Simulation summary

Formula & Space group & Case & Theory & Remark & Surface energy [J/m²] \\
\hline
Rh₄PdGa₅ (101) & P4/mmm & 11.6 Å thick & mBEEF & doubtful: it includes the strain energy of another functional's geometry & 1.87 \\
Cd₂HgSSe₂ (010) & Cmc2₁ & 11.0 Å thick & PBEsol & - & 0.27 \\
Hf₄ZrFe₅ (101) & P4/mmm & 9.1 Å thick & PBEsol & - & 2.91 \\
Ba₂Rh (11-20) & P-3m1 & 8.8 Å thick & BEEF-vdW & doubtful: it includes the strain energy of another functional's geometry & 0.40 \\
Au₃CuIn (001) & P2₁/c & 4.2 Å thick & HSE06 & doubtful: it includes the strain energy of another functional's geometry & 0.80 \\
Y4HfN5 & I4/m & (110) surface, 10.7 Å film & PET-OMAD-S (machine-learned potential) & - & 1.74 \\
Ti₄MoBi (010) & C2/m & 5.1 Å thick & HSE06 & doubtful: it includes the strain energy of another functional's geometry & 2.00 \\
NbCoCuIn (110) & F-43m & 4.3 Å thick & r²SCAN & - & 1.72 \\
K2TlBr3 & Immm & (001) surface, 13.9 Å film & r²SCAN & - & 0.25 \\
In₄P₃As (11-20) & R3m & 10.5 Å thick & PBEsol+D3(BJ) & doubtful: it includes the strain energy of another functional's geometry & 0.90 \\
La2Ir & P-3m1 & (10-10) surface, 10.9 Å film & r2SCAN+SOC & - & 0.90 \\
YHfNi2Al4 & Amm2 & (010) surface, 10.1 Å film & HSE06 & doubtful: it includes the strain energy of another functional's geometry & 1.91 \\